{"compound": "Ga4PdIr3Sr2", "space_group": "P-4m2", "method": "r2SCAN", "remark": "metallic, and in good metals electrons carry most of the heat", "bulk over shear modulus": 3.23, "longitudinal sound speed [km/s]": 4.09, "transverse sound speed [km/s]": 1.91, "mean sound speed [km/s]": 2.15, "Debye temperature [K]": 240, "minimum lattice thermal conductivity [W/(m K)]": 0.62}
{"compound": "Zn7Au2Mg3", "space_group": "R-3m", "method": "r2SCAN", "remark": "metallic, and in good metals electrons carry most of the heat", "bulk over shear modulus": 2.01, "longitudinal sound speed [km/s]": 4.35, "transverse sound speed [km/s]": 2.38, "mean sound speed [km/s]": 2.65, "Debye temperature [K]": 311, "minimum lattice thermal conductivity [W/(m K)]": 0.78}
{"compound": "Ba2Zn3Al5", "space_group": "P-4m2", "method": "r2SCAN", "remark": "metallic, and in good metals electrons carry most of the heat", "bulk over shear modulus": 1.62, "longitudinal sound speed [km/s]": 4.67, "transverse sound speed [km/s]": 2.72, "mean sound speed [km/s]": 3.01, "Debye temperature [K]": 317, "minimum lattice thermal conductivity [W/(m K)]": 0.70}
{"compound": "Ga4In3Zn2", "space_group": "P-1", "method": "r2SCAN", "remark": "metallic, and in good metals electrons carry most of the heat", "bulk over shear modulus": 3.68, "longitudinal sound speed [km/s]": 2.92, "transverse sound speed [km/s]": 1.30, "mean sound speed [km/s]": 1.47, "Debye temperature [K]": 157, "minimum lattice thermal conductivity [W/(m K)]": 0.40}
{"compound": "In8IrCe2", "space_group": "P4/mmm", "method": "r2SCAN", "remark": "metallic, and in good metals electrons carry most of the heat", "bulk over shear modulus": 1.61, "longitudinal sound speed [km/s]": 3.83, "transverse sound speed [km/s]": 2.23, "mean sound speed [km/s]": 2.48, "Debye temperature [K]": 254, "minimum lattice thermal conductivity [W/(m K)]": 0.55}
{"compound": "BiPtMg3", "space_group": "P21/m", "method": "r2SCAN", "remark": "metallic, and in good metals electrons carry most of the heat", "bulk over shear modulus": 2.82, "longitudinal sound speed [km/s]": 3.19, "transverse sound speed [km/s]": 1.57, "mean sound speed [km/s]": 1.76, "Debye temperature [K]": 185, "minimum lattice thermal conductivity [W/(m K)]": 0.44}
{"compound": "Co4La8Ba", "space_group": "I4/m", "method": "r2SCAN", "remark": "metallic, and in good metals electrons carry most of the heat", "bulk over shear modulus": 2.96, "longitudinal sound speed [km/s]": 2.67, "transverse sound speed [km/s]": 1.29, "mean sound speed [km/s]": 1.45, "Debye temperature [K]": 136, "minimum lattice thermal conductivity [W/(m K)]": 0.29}
{"compound": "Ir3Ge7", "space_group": "Im-3m", "method": "r2SCAN", "remark": "metallic, and in good metals electrons carry most of the heat", "bulk over shear modulus": 1.62, "longitudinal sound speed [km/s]": 5.22, "transverse sound speed [km/s]": 3.04, "mean sound speed [km/s]": 3.37, "Debye temperature [K]": 394, "minimum lattice thermal conductivity [W/(m K)]": 0.97}
{"compound": "Zr4Cu3P8", "space_group": "P-4m2", "method": "r2SCAN", "remark": "metallic, and in good metals electrons carry most of the heat", "bulk over shear modulus": 1.84, "longitudinal sound speed [km/s]": 6.45, "transverse sound speed [km/s]": 3.62, "mean sound speed [km/s]": 4.03, "Debye temperature [K]": 479, "minimum lattice thermal conductivity [W/(m K)]": 1.2}
{"compound": "Ca3V2O3S4", "space_group": "P63", "method": "r2SCAN", "bulk over shear modulus": 3.57, "longitudinal sound speed [km/s]": 5.18, "transverse sound speed [km/s]": 2.34, "mean sound speed [km/s]": 2.64, "Debye temperature [K]": 301, "minimum lattice thermal conductivity [W/(m K)]": 0.80}
{"compound": "AlRu4Zr2Sc", "space_group": "R-3m", "method": "r2SCAN", "remark": "metallic, and in good metals electrons carry most of the heat", "bulk over shear modulus": 2.30, "longitudinal sound speed [km/s]": 5.88, "transverse sound speed [km/s]": 3.09, "mean sound speed [km/s]": 3.45, "Debye temperature [K]": 408, "minimum lattice thermal conductivity [W/(m K)]": 1.1}
{"compound": "KSmP4O12", "space_group": "C2/c", "method": "r2SCAN", "bulk over shear modulus": 1.16, "longitudinal sound speed [km/s]": 4.60, "transverse sound speed [km/s]": 2.92, "mean sound speed [km/s]": 3.21, "Debye temperature [K]": 402, "minimum lattice thermal conductivity [W/(m K)]": 1.0}
{"compound": "Ni3Sc2Sr", "space_group": "P4/mmm", "method": "r2SCAN", "remark": "metallic, and in good metals electrons carry most of the heat", "bulk over shear modulus": 2.25, "longitudinal sound speed [km/s]": 4.73, "transverse sound speed [km/s]": 2.50, "mean sound speed [km/s]": 2.79, "Debye temperature [K]": 318, "minimum lattice thermal conductivity [W/(m K)]": 0.79}
{"compound": "Zn3Pd", "space_group": "I4/mmm", "method": "r2SCAN", "remark": "metallic, and in good metals electrons carry most of the heat", "bulk over shear modulus": 3.39, "longitudinal sound speed [km/s]": 4.51, "transverse sound speed [km/s]": 2.07, "mean sound speed [km/s]": 2.34, "Debye temperature [K]": 290, "minimum lattice thermal conductivity [W/(m K)]": 0.83}
{"compound": "Cr3Al2CuS8", "space_group": "R3m", "method": "r2SCAN", "bulk over shear modulus": 1.97, "longitudinal sound speed [km/s]": 6.77, "transverse sound speed [km/s]": 3.73, "mean sound speed [km/s]": 4.15, "Debye temperature [K]": 476, "minimum lattice thermal conductivity [W/(m K)]": 1.2}
{"compound": "Al3Cr", "space_group": "C2/m", "method": "r2SCAN", "remark": "metallic, and in good metals electrons carry most of the heat", "bulk over shear modulus": 1.30, "longitudinal sound speed [km/s]": 7.25, "transverse sound speed [km/s]": 4.47, "mean sound speed [km/s]": 4.93, "Debye temperature [K]": 598, "minimum lattice thermal conductivity [W/(m K)]": 1.5}
{"compound": "SnIn3Rh2Ca2", "space_group": "Cm", "method": "r2SCAN", "remark": "metallic, and in good metals electrons carry most of the heat", "bulk over shear modulus": 2.28, "longitudinal sound speed [km/s]": 4.05, "transverse sound speed [km/s]": 2.13, "mean sound speed [km/s]": 2.38, "Debye temperature [K]": 252, "minimum lattice thermal conductivity [W/(m K)]": 0.59}
{"compound": "paraelectric SbSI", "method": "r²SCAN+rVV10", "bulk over shear modulus": 1.75, "longitudinal sound speed [km/s]": 2.70, "transverse sound speed [km/s]": 1.54, "mean sound speed [km/s]": 1.71, "Debye temperature [K]": 164, "minimum lattice thermal conductivity [W/(m K)]": 0.33}
{"compound": "CuNi2Sc6", "space_group": "Immm", "method": "r2SCAN", "remark": "metallic, and in good metals electrons carry most of the heat", "bulk over shear modulus": 2.97, "longitudinal sound speed [km/s]": 5.12, "transverse sound speed [km/s]": 2.47, "mean sound speed [km/s]": 2.78, "Debye temperature [K]": 309, "minimum lattice thermal conductivity [W/(m K)]": 0.78}
{"compound": "IrRh3Ba2Ge4", "space_group": "P-4m2", "method": "r2SCAN", "remark": "metallic, and in good metals electrons carry most of the heat", "bulk over shear modulus": 1.60, "longitudinal sound speed [km/s]": 4.02, "transverse sound speed [km/s]": 2.34, "mean sound speed [km/s]": 2.60, "Debye temperature [K]": 279, "minimum lattice thermal conductivity [W/(m K)]": 0.63}
{"compound": "Sn2Y4Sb", "space_group": "I-42d", "method": "r2SCAN", "remark": "metallic, and in good metals electrons carry most of the heat", "bulk over shear modulus": 1.89, "longitudinal sound speed [km/s]": 4.32, "transverse sound speed [km/s]": 2.41, "mean sound speed [km/s]": 2.68, "Debye temperature [K]": 262, "minimum lattice thermal conductivity [W/(m K)]": 0.55}
{"compound": "Au4Pd3Zr2", "space_group": "C2/m", "method": "r2SCAN", "remark": "metallic, and in good metals electrons carry most of the heat", "bulk over shear modulus": 3.20, "longitudinal sound speed [km/s]": 4.16, "transverse sound speed [km/s]": 1.95, "mean sound speed [km/s]": 2.20, "Debye temperature [K]": 254, "minimum lattice thermal conductivity [W/(m K)]": 0.67}
{"compound": "ZnSnS2O8", "space_group": "R-3", "method": "r2SCAN", "bulk over shear modulus": 2.13, "longitudinal sound speed [km/s]": 5.11, "transverse sound speed [km/s]": 2.75, "mean sound speed [km/s]": 3.07, "Debye temperature [K]": 401, "minimum lattice thermal conductivity [W/(m K)]": 1.1}
{"compound": "Fe2MoV", "space_group": "P4/mmm", "method": "r2SCAN", "remark": "metallic, and in good metals electrons carry most of the heat", "bulk over shear modulus": 1.98, "longitudinal sound speed [km/s]": 5.88, "transverse sound speed [km/s]": 3.23, "mean sound speed [km/s]": 3.60, "Debye temperature [K]": 453, "minimum lattice thermal conductivity [W/(m K)]": 1.2}
{"compound": "Co2Sc2Si", "space_group": "C2/c", "method": "r2SCAN", "remark": "metallic, and in good metals electrons carry most of the heat", "bulk over shear modulus": 2.38, "longitudinal sound speed [km/s]": 6.12, "transverse sound speed [km/s]": 3.18, "mean sound speed [km/s]": 3.56, "Debye temperature [K]": 428, "minimum lattice thermal conductivity [W/(m K)]": 1.1}
{"compound": "HgCa2", "space_group": "Pnma", "method": "r2SCAN", "remark": "metallic, and in good metals electrons carry most of the heat", "bulk over shear modulus": 2.37, "longitudinal sound speed [km/s]": 3.11, "transverse sound speed [km/s]": 1.61, "mean sound speed [km/s]": 1.81, "Debye temperature [K]": 171, "minimum lattice thermal conductivity [W/(m K)]": 0.36}
{"compound": "Pd4La2GeP3", "space_group": "P-4m2", "method": "r2SCAN", "remark": "metallic, and in good metals electrons carry most of the heat", "bulk over shear modulus": 2.92, "longitudinal sound speed [km/s]": 4.85, "transverse sound speed [km/s]": 2.35, "mean sound speed [km/s]": 2.64, "Debye temperature [K]": 299, "minimum lattice thermal conductivity [W/(m K)]": 0.77}
{"compound": "Al4NiSrSi2", "space_group": "P4/mmm", "method": "r2SCAN", "remark": "metallic, and in good metals electrons carry most of the heat", "bulk over shear modulus": 1.47, "longitudinal sound speed [km/s]": 6.91, "transverse sound speed [km/s]": 4.12, "mean sound speed [km/s]": 4.56, "Debye temperature [K]": 522, "minimum lattice thermal conductivity [W/(m K)]": 1.2}
{"compound": "Ag5Ge", "space_group": "Cmmm", "method": "r2SCAN", "remark": "metallic, and in good metals electrons carry most of the heat", "bulk over shear modulus": 4.44, "longitudinal sound speed [km/s]": 3.62, "transverse sound speed [km/s]": 1.51, "mean sound speed [km/s]": 1.70, "Debye temperature [K]": 196, "minimum lattice thermal conductivity [W/(m K)]": 0.55}
{"compound": "GaCuSc", "space_group": "C2/m", "method": "r2SCAN", "remark": "metallic, and in good metals electrons carry most of the heat", "bulk over shear modulus": 1.72, "longitudinal sound speed [km/s]": 5.54, "transverse sound speed [km/s]": 3.17, "mean sound speed [km/s]": 3.52, "Debye temperature [K]": 413, "minimum lattice thermal conductivity [W/(m K)]": 1.0}
{"compound": "Ca2MgN", "space_group": "R-3m", "method": "r2SCAN", "remark": "metallic, and in good metals electrons carry most of the heat", "bulk over shear modulus": 2.04, "longitudinal sound speed [km/s]": 5.42, "transverse sound speed [km/s]": 2.95, "mean sound speed [km/s]": 3.29, "Debye temperature [K]": 340, "minimum lattice thermal conductivity [W/(m K)]": 0.76}
{"compound": "RhMn3As4", "space_group": "P2/m", "method": "r2SCAN", "remark": "metallic, and in good metals electrons carry most of the heat", "bulk over shear modulus": 2.06, "longitudinal sound speed [km/s]": 4.67, "transverse sound speed [km/s]": 2.53, "mean sound speed [km/s]": 2.83, "Debye temperature [K]": 325, "minimum lattice thermal conductivity [W/(m K)]": 0.81}